Q: What does DFT-r2SCAN give for As$_{3}$N$_{2}$Ni$_{4}$SbSr$_{4}$ [P1]?
A: The density of states within about 0.4 eV of the Fermi level is 0.577 states/eV per atom and the energy of mixing from Sr2Ni2As2N and Sr2Ni2Sb2N in the C2/m structure is 11.83 meV/atom.

Task: estimate the vdW-DF2 result for neutral Ga on the Mg site (GaMg) (12-fold site) in Ga$_{4}$Mg$_{3}$Zn [P-1] (32-atom supercell, elemental reference states) (remark: doubtful: it includes the strain energy of another functional's geometry).
Answer: formation energy 0.21 eV

Task: estimate the optB86b-vdW result for the (110) surface plane of MnMoV$_{2}$ [Fm-3m] (film thickness 6.2 Å).
Answer: net magnetic moment 0.16 μB per atom

Q: What does PET-OMat-S (machine-learned potential) give for N$_{3}$NbZr$_{3}$ [Cmcm]?
A: The bulk modulus is 210 GPa.

Task: estimate the DFT-PBEsol result for O$_{12}$Ru$_{2}$Y$_{5}$ [C2/m].
Answer: volume 12.9 Å³ per atom

Q: What does DFT-r2SCAN give for a neutral vacancy on the Yb sublattice (VYb) in CoIn$_{5}$Yb [P4/mmm] (supercell size: 28 atoms) (remark: doubtful: the average over energy may be far from the value at the Fermi level itself, and can even change the other way)?
A: The density of states within about 0.4 eV of the Fermi level is 1.192 states/eV per atom.

Q: What does DFT-r2SCAN give for the (11-20) surface plane of B$_{2}$C$_{2}$HfSr [P-3m1] (film thickness 7.4 Å)?
A: The work function is 2.37 eV.

Q: What does r2SCAN+SOC give for the (001) surface plane of Mo$_{5}$NbW$_{6}$ [Immm] (film thickness 6.7 Å)?
A: The density of states within about 0.2 eV of the Fermi level is 0.861 states/eV per atom.

Task: estimate the rMS-RPBEl result for Si on the Al site (SiAl) in AlGa$_{2}$Pt$_{4}$Y [R-3m] (1 out of 4) (remark: doubtful: it includes the strain energy of another functional's geometry).
Answer: substitution energy 0.79 eV

Q: What does HSE12 give for the (110) surface plane of Br$_{2}$Zn [I-42d] (film thickness 8.2 Å)?
A: The ionization potential is 8.19 eV.

Q: What does DFT-r2SCAN give for Cl on the O site (ClO) (next to 1 Cu and 2 Mo) in CuMoO$_{4}$-III (doped with 12.5% chlorine) (remark: not the ground state)?
A: The lattice constant a is 5.212 Å, the lattice constant b is 5.101 Å, the lattice constant c is 6.006 Å, the mean distance from the doped site to its 3 nearest neighbours is 2.546 Å and the change in volume per atom is 16.99 %.

Q: What does DFT-r2SCAN give for Cu on the Pt site (CuPt) (12-fold site) in Pt$_{3}$Ti$_{5}$ [P-4m2] (1 out of 12)?
A: The substitution energy is 2.23 eV.

Task: estimate the rev-vdW-DF2 result for Al on the Si site (AlSi) (site 4 of 4) in C$_{7}$Si$_{4}$Ti$_{3}$ [R3m] (doped with 25% aluminum) (remark: doubtful).
Answer: net spin moment of the cell 0.001 μB and largest spin moment on one atom 0.000 μB

Q: What does PBEsol+D3 give for a thin film exposing the (100) face of HgS$_{2}$Zn (~10 Å thick, indexed on the ordered crystal's axes, outermost S replaced by Te)?
A: The ionization potential is 5.43 eV.

Q: What does DFT-r2SCAN give for Sr on the Ba site (SrBa) in BaCuP$_{3}$Si$_{2}$ [P2$_{1}$/m] (1 out of 6)?
A: The calculated widest gap near the Fermi level is 0.756 eV and the calculated gap between filled and empty levels is 0.756 eV.

Q: What does DFT-PBEsol give for Hf$_{3}$Mn$_{2}$Pd [P4/mmm]?
A: The density of states within about 0.2 eV of the Fermi level is 0.543 states/eV per atom.